1. Ga3In3As4Sb2 [P3m1]: PET-OMAD-S (machine-learned potential) (remark: without LO-TO splitting) top zone-centre optical mode 247 cm^-1
2. Sc<sub>4</sub>C<sub>3</sub> [No. 220]: r2SCAN-L V/N 13.3 Å³ per atom
3. V<sub>4</sub>NbGa<sub>3</sub> [No. 139]: r2SCAN N(E) within ~0.2 eV of E<sub>F</sub> 1.195 states/eV per atom
4. xenon [No. 229]: HSE06+BSE binding energy of the lowest zero-momentum exciton 1.605 eV, spectral position of the lowest-energy bright exciton 5.774 eV, n at 589 nm including e–h interaction 1.595 [expt.: Xe (solid, Fm-3m): exciton binding energy 1.02 eV (depends on the exciton model applied), refractive index 1.49 (40 K)]